formula & case & functional & remark & cross section for momentum transfer at an energy of 100 eV [Å²] & cross section for momentum transfer at an energy of 300 eV [Å²] \\
\hline
two-atom system of uncharged Lu and Pb in free space & energies in the center-of-mass system, classical scattering by the repulsive branch of the lowest state identified & scalar-relativistic CCSD(T) & not checked against measurements & 5.93 & 3.83 \\